crystal  symmetry  system  theory  remark  result
Mg3Zr  P63/mmc  neutral Zr vacancy, 24-atom cell  AM05  -  electronic DOS in a window of about ±0.4 eV centered on the Fermi energy 0.744 states/eV per atom
tetragonal MoMnFeAl  P4mm  Cu substituting for Mn, 1 in 8  DFT-PBEsol  -  electronic DOS in a window of about ±0.4 eV centered on the Fermi energy 0.680 states/eV per atom
trigonal Sc₆PdSi₂  P31m  -  DFT-r2SCAN  doubtful: the cell's symmetry or starting geometry may have kept it from a lower structure  electronic DOS in a window of about ±0.4 eV centered on the Fermi energy 1.204 states/eV per atom
cubic Cu₃AsS₄  P4̄3m  Te substituting for S, 1 in 16  r2SCAN-L  -  electronic DOS in a window of about ±0.4 eV centered on the Fermi energy 0.420 states/eV per atom
rhombohedral Ti₄Co₃Pd  R3̄m  neutral Co antisite on the Pd site, 32-atom cell  vdW-DF-cx  -  electronic DOS in a window of about ±0.4 eV centered on the Fermi energy 1.293 states/eV per atom; spin polarization near the Fermi level 3.24 %; cell spin magnetic moment 7.122 Bohr magnetons; largest on-site spin moment 0.818 Bohr magnetons
tetragonal La₅Zn₃  P4/mmm  -  DFT-r2SCAN  -  electronic DOS in a window of about ±0.4 eV centered on the Fermi energy 1.021 states/eV per atom
Pt5Al  P-62m  neutral Pt vacancy (next to 2 Al and 10 Pt), 36-atom cell  DFT-PBEsol  -  electronic DOS in a window of about ±0.4 eV centered on the Fermi energy 0.938 states/eV per atom
hexagonal Mg₃Ru₂Ga₃  P6̄2m  Co substituting for Ru, 1 in 6  r2SCAN+rVV10  -  electronic DOS in a window of about ±0.4 eV centered on the Fermi energy 0.475 states/eV per atom
monoclinic Hf₄Mn₂Fe₅Co  C2/m  -  DFT-PBEsol  -  electronic DOS in a window of about ±0.4 eV centered on the Fermi energy 1.115 states/eV per atom; spin polarization near the Fermi level -1.29 %; largest on-site spin moment 1.582 Bohr magnetons; ΔH_mix relative to Hf₂MnCo₃ (R3̄m) and Hf₂MnFe₃ (R3̄m) 9.526 meV/atom
trigonal Sr₂Ag₆In  P3̄m1  -  PBEsol+SOC  -  electronic DOS in a window of about ±0.4 eV centered on the Fermi energy 0.425 states/eV per atom
cubic V₇Pd  Im3̄m  -  rSCAN  doubtful: the average over energy may be far from the value at the Fermi level itself, and can even change the other way  electronic DOS in a window of about ±0.4 eV centered on the Fermi energy 1.246 states/eV per atom
orthorhombic PbO₂  Pnma  Pd substituting for Pb, 1 in 8  DFT (LDA)  doubtful: the average over energy may be far from the value at the Fermi level itself, and can even change the other way  electronic DOS in a window of about ±0.4 eV centered on the Fermi energy 0.325 states/eV per atom
trigonal Ti₄Si₂CN  P3̄m1  neutral Ti vacancy (next to 3 N), 32-atom cell  DFT-PBEsol  -  electronic DOS in a window of about ±0.4 eV centered on the Fermi energy 0.387 states/eV per atom
La8GeSe7  I4/mmm  S substituting for Se (site 2 of 2), 1 in 14  DFT-PBEsol  -  electronic DOS in a window of about ±0.4 eV centered on the Fermi energy 0.534 states/eV per atom
monoclinic Cu₄Te₂S  P2₁/m  neutral N in an interstitial position, 28-atom cell  SG4  -  electronic DOS in a window of about ±0.4 eV centered on the Fermi energy 0.482 states/eV per atom
hexagonal WRh₃  P6₃/mmc  Y substituting for Rh, 1 in 18  rMS-RPBEl  -  electronic DOS in a window of about ±0.4 eV centered on the Fermi energy 0.743 states/eV per atom